First-principles data

formula & symmetry & theory & result \\
\hline
Ni2 Sn1 Zr2 & P4/mbm, No. 127 & DFT-r2SCAN & ε$_{2}$ at 3 eV excluding the intraband (Drude) term 18; ε$_{2}$ at 5 eV excluding the intraband (Drude) term 9.6 \\
Pt15 Sn1 Zn4 & P4/mmm, No. 123 & DFT-r2SCAN & ε$_{2}$ at 3 eV excluding the intraband (Drude) term 14; ε$_{2}$ at 5 eV excluding the intraband (Drude) term 6.0 \\
Ba2CuAl & R3m & r2SCAN+rVV10 & ε$_{2}$ at 3 eV excluding the intraband (Drude) term 3.2; ε$_{2}$ at 5 eV excluding the intraband (Drude) term 2.7 \\
Zr2GaSb & P21/m & DFT-r2SCAN & ε$_{2}$ at 3 eV excluding the intraband (Drude) term 12; ε$_{2}$ at 5 eV excluding the intraband (Drude) term 11 \\
La3 Mg1 N3 & P4/mmm, No. 123 & DFT-r2SCAN & ε$_{2}$ at 3 eV excluding the intraband (Drude) term 3.9; ε$_{2}$ at 5 eV excluding the intraband (Drude) term 7.0 \\
Rh4 Si4 Y3 & Immm, No. 71 & DFT-r2SCAN & ε$_{2}$ at 3 eV excluding the intraband (Drude) term 8.8; ε$_{2}$ at 5 eV excluding the intraband (Drude) term 7.4 \\
La1 S2 Y1 & P4/mmm, No. 123 & DFT-r2SCAN & ε$_{2}$ at 0.5 eV excluding the intraband (Drude) term 8.7; ε$_{2}$ at 0.75 eV excluding the intraband (Drude) term 4.0; ε$_{2}$ at 1 eV excluding the intraband (Drude) term 2.5; ε$_{2}$ at 1.25 eV excluding the intraband (Drude) term 1.9; ε$_{2}$ at 1.5 eV excluding the intraband (Drude) term 1.9; ε$_{2}$ at 2 eV excluding the intraband (Drude) term 1.9 \\
BaPdPtGa2 & I-4m2 & DFT-r2SCAN & ε$_{2}$ at 0.5 eV excluding the intraband (Drude) term 67; ε$_{2}$ at 0.75 eV excluding the intraband (Drude) term 39; ε$_{2}$ at 1 eV excluding the intraband (Drude) term 24; ε$_{2}$ at 1.25 eV excluding the intraband (Drude) term 19; ε$_{2}$ at 1.5 eV excluding the intraband (Drude) term 21; ε$_{2}$ at 2 eV excluding the intraband (Drude) term 8.7 \\